Simulation summary

β-silicon nitride (space group P63/m), arsenic incorporated on the silicon sublattice (AsSi), defect charge -3, off-center As resembling an interstitial next to a vacancy, scattering by free carriers excluded, 1e20 defects per cm³, mean over crystal directions by r2SCAN + T-matrix and Boltzmann transport (remark: this method missed its lab check on dopants that give free carriers; the defect's scattering is probably a little low; this method makes the pure crystal's conductivity far too high) → lattice thermal conductivity at 300 K with defect scattering from force-constant changes only 79.0 W/(m K)
monoclinic zirconium oxide, strontium-gallium pair (SrZr–GaZr), charge state -3 by r²SCAN (remark: such values missed their lab check) → defect-induced change in the 1s binding energy of one oxygen atom 4.4 Å from the center of the defect (initial-state model, relative to the perfect crystal) -0.86 eV
reaction Rh(acac)3* → Rh(acac)2* + acac* on Al/Rh-terminated RhAl(110), acac: acetylacetonate by rev-vdW-DF2 (remark: this method puts whole depositions too far uphill) → energy change of the surface reaction, each species adsorbed on its own -1.96 eV
AlAs (aluminum arsenide), iron incorporated on the aluminum sublattice (FeAl), ground-state structure at each charge state q by HSE06 (remark: not checked against measurements) → ΔE^f (q = 0, hydrostatic, ΔV/V_0 = -1.5%) 0 meV, ΔE^f (q = 0, hydrostatic, ΔV/V_0 = +1.5%) 0 meV, change in defect formation energy at -2% biaxial strain in the (001) plane for charge state 0 -12 meV, change in defect formation energy at +2% biaxial strain in the (001) plane for charge state 0 -9 meV, formation energy relative to the unstrained crystal at -1% strain under [110] uniaxial stress, defect charge 0 -2 meV, formation energy relative to the unstrained crystal at +1% strain under [110] uniaxial stress, defect charge 0 -2 meV
amorphous In-Zn mixed oxide with a molar In-to-Zn ratio of 1:2, Zn atom (bonded to 4 O; 2.56 Å from the defect) at an O vacancy holding one H (charge -1; as H on metal; the missing O was bonded to 2 In and 2 Zn; nearest metals In at 1.9 Å, Zn at 2.1 Å, Zn at 2.1 Å, In at 2.2 Å and Zn at 3.5 Å) by r²SCAN (remark: such values missed their lab check; a learned potential made the glass; it may ionize in a larger cell; metals trap two of the electrons, and in HSE06 such forms are almost never as stable as charge +1) → QCC C_Q for Zn-67 -17.7 MHz, EFG asymmetry parameter η 0.38
N on Si's site with added H near the interface of SiO2 on Si0.75Ge0.25(001) strained to Si, at a depth of 3.8 Å in the Si0.75Ge0.25 from interface 1 by HSE06 (remark: one site in one model; not checked against measurements) → binding energy E_b referenced to an isolated H atom, positive for a bound state, with the defect charge unchanged at -1 2.20 eV
a-In–Ga–Zn–O with cation ratio In:Ga:Zn = 2:1:3, O atom (bonded to 2 In and 2 Zn; 3.18 Å from the defect) at an O vacancy holding one H (charge +1; as H on metal; the missing O was bonded to 3 In and 1 Zn; nearest metals In at 2.0 Å, In at 2.1 Å, Zn at 2.5 Å, In at 2.6 Å and Zn at 3.2 Å) by r²SCAN (remark: such values missed their lab check; a learned potential made the glass) → electric quadrupole coupling constant C_Q of the O-17 nucleus -3.29 MHz, EFG asymmetry parameter η 0.68
Ag grain-boundary diffusion in fcc Ir along the Σ5 (210)[001] symmetric tilt boundary by r²SCAN (remark: this method missed its lab check) → diffusion barrier of the Ag_IrV_Ir pair along [001] 2.02 eV, diffusion barrier of the Ag_IrV_Ir pair along [1-20] 2.36 eV, activation energy for migration of the Ag interstitial or interstitialcy along [001] 1.99 eV, activation energy for migration of the Ag interstitial or interstitialcy along [1-20] 2.67 eV
amorphous Ga-Zn mixed oxide with a molar Ga-to-Zn ratio of 1:2, O atom (bonded to 1 Ga and 2 Zn; 2.76 Å from the defect) at interstitial H (charge -1; as H on metal; nearest metals Ga at 1.5 Å, Ga at 2.6 Å, Zn at 2.9 Å, Zn at 3.0 Å and Ga at 3.1 Å) by HSE06 on r2SCAN geometries (remark: such values missed their lab check; a learned potential made the glass; usually not the lowest form at this charge; includes a lasting rearrangement of the glass) → electric quadrupole coupling constant C_Q of the O-17 nucleus 5.87 MHz
reaction Mo(CH2CHCH2)Cp(CO)2* + O* → Mo(CH2CCH2)Cp(CO)2* + OH* on Mo(111) by RPBE//rev-vdW-DF2 → activation energy relative to the separately adsorbed reactants 1.42 eV
the gas-phase abstraction Ti(CH3CH(CH3)O)4 + CH3 → Ti(CH3CH(CH2)O)(CH3CH(CH3)O)3 + CH4 by ωB97X-D3(BJ) → Hirshfeld charge q(Ti) in the first product 0.60 e, length of the newly formed C–H bond in the second product 1.10 angstrom, Mayer bond order of the new C-H bond in the second product 1.00, partial atomic charge of carbon in the second product (Hirshfeld method) -0.17 e
AlN with dual cation substitution by Be (8.33%) and Si (8.33%) in the layered-hexagonal (h-BN-type) phase, layers held planar, σ = 0, single SQS configuration, Al40Be4Si4N48 by r2SCAN+rVV10 → effective coordination number (ECN) of N 4.4, average bond distance of N to its bonded neighbors 1.911 angstrom